Calculated properties

Compound; Space group; System; Theory; Remark; Result
Ag₃AsS₄; Pmn2₁, orthorhombic; -; r2SCAN0; doubtful; computed widest gap near the Fermi level 2.668 eV
SbSeO; C2, monoclinic; -; r2SCAN+D3(BJ); -; volume 21.3 Å³/atom
La2NBi; P4/nmm; -; PET-OMat-S (machine-learned potential); -; volume 28.0 Å³/atom
β-Nb₂C(112̄0) surface; -; 8.1 Å film; PET-MAD-S 1.6 (machine-learned potential); -; surface energy 3.18 J/m2
Rh2O3; Pbcn; (100) surface, 3.6 Å film; rev-vdW-DF2; doubtful: it includes the strain energy of another functional's geometry; surface energy 1.66 J/m2
YScAsTe; R3m; (11-20) surface, 8.0 Å film; r2SCAN+D3(BJ)-ATM; -; work function 3.43 eV
Pd₄ScAs₂; P4₂/mnm, tetragonal; -; r2SCAN meta-GGA; -; volume 16.6 Å³/atom
ZnPbSeTe; -; point defect Tl_Pb in a sheet, 1 in 9; DFT (PBEsol); -; substitution energy 0.64 eV
Ti3Rh2Pd; P4/mmm; (101) surface, 11.2 Å film; rMS-RPBEl; -; density of states within about 0.2 eV of the Fermi level 0.887 states/eV per atom
CaRhCoP2; I-4m2; (100) surface, 5.8 Å film; DFT (PBEsol); -; "density of states within about 0.2 eV of the Fermi level 0.523 states/eV per atom; largest spin moment on one atom 0.000 μB"
PtN2; Pa-3; Rh substituting for Pt, 1 in 16; r2SCAN meta-GGA; -; "lattice constant a 4.821 Å; mean distance from the doped site to its 6 nearest neighbours 2.072 Å; change in volume per atom 0.053 %"
Hf2ZrScAl6; C2; -; DFT (PBEsol); -; energy of formation -0.44 eV/atom
Cr2Mn; P-3m1; (10-10) surface, 10.2 Å film; MEAM (force field); -; surface energy 2.13 J/m2
TiWO₄; P2₁2₁2, orthorhombic; -; r2SCAN meta-GGA; -; volume 10.8 Å³/atom
hexagonal perovskite NiBaO₃; -; point defect Ge_O, 1 in 18; r2SCAN meta-GGA; -; "lattice constant c 4.994 Å; mean distance from the doped site to its 2 nearest neighbours 1.775 Å; change in volume per atom 3.568 %"
Cd4ZnHgS6; Cm; -; Stillinger-Weber (force field); -; volume 24.0 Å³/atom
CuNi₂Co(110) surface; P4/mmm, tetragonal; 5.2 Å film; EAM (force field); -; surface energy 1.82 J/m2
ordered CaPd₂Sn₀.₅Ge₁.₅; P4̄m2, tetragonal; point defect As_Ge (4-fold site), 1 in 12; HSE06 hybrid DFT; -; density of states within about 0.4 eV of the Fermi level 0.387 states/eV per atom
SnLa; -; (001)-oriented film, about 13 Å thick, with Eu for the outermost La; HSE06 hybrid DFT; -; net moment 1.29 μB/atom
geikielite (TiMgO₃); R3̄, rhombohedral; point defect Pd_Mg, 1 in 8; MS1; doubtful: it includes the strain energy of another functional's geometry; substitution energy 5.98 eV
Al₃GaBAs₅(100) surface; Imm2, orthorhombic; 5.8 Å film; r2SCAN meta-GGA; doubtful: it includes the strain energy of another functional's geometry; surface energy 0.87 J/m2
ordered In₀.₃₇₅Al₀.₆₂₅P₀.₇₅As₀.₂₅; Pm, monoclinic; point defect Pb_In (site 2 of 3), 1 in 6; DFT-LDA; doubtful: it includes the strain energy of another functional's geometry; substitution energy 1.57 eV
Ru₃WTi₄(110) surface; P4/mmm, tetragonal; 4.3 Å film; r2SCAN+rVV10; -; density of states within about 0.2 eV of the Fermi level 0.894 states/eV per atom
Ga₄Ag₂Sc₃(001) surface; C2/m, monoclinic; 21.8 Å film; HSE06 hybrid DFT; doubtful: it includes the strain energy of another functional's geometry; surface energy 1.13 J/m2
TaW7; Pm-3; Mn substituting for W (14-fold site), 1.79% Mn; r2SCAN meta-GGA; doubtful; density of states within about 0.4 eV of the Fermi level 0.467 states/eV per atom
Au₇AgHf; Fmm2, orthorhombic; -; r2SCAN meta-GGA; -; density of states within about 0.4 eV of the Fermi level 0.441 states/eV per atom
Ge₂Si₂C; Cm, monoclinic; point defect V_Ge⁰ (next to 1 C), 50-atom cell, from the pure elements; mBEEF; doubtful: it includes the strain energy of another functional's geometry; defect formation energy 2.80 eV
InRh₃; P6₃/mmc, hexagonal; -; r2SCAN meta-GGA; -; computed band gap 0.00 eV
Ta₂ZnN₄; Fd3̄m, cubic; -; DFT (PBEsol); -; "computed widest gap near the Fermi level 0.215 eV; computed gap between filled and empty levels 0.215 eV"
Nb4AlSnC2; P-6m2; B substituting for C, 1 in 8; r2SCAN meta-GGA; -; density of states within about 0.4 eV of the Fermi level 0.438 states/eV per atom
TiMnNa₂S₄; P2/m, monoclinic; point defect Fe_Mn, 1 in 4; r2SCAN meta-GGA; -; "density of states within about 0.4 eV of the Fermi level 0.258 states/eV per atom; largest spin moment on one atom 4.287 μB"
MoZnO₄; -; point defect Cd_Zn in a sheet, 1 in 6; N12; doubtful; electron affinity 4.58 eV